Task: estimate the r²SCAN+SOC result for orthorhombic HfVFe (Amm2).
Answer: upper limit of the energy product 8 kJ/m³

Task: estimate the r²SCAN+SOC result for orthorhombic Ni3Pt3Ga2 (Pmmm).
Answer: upper limit of the energy product 9 kJ/m³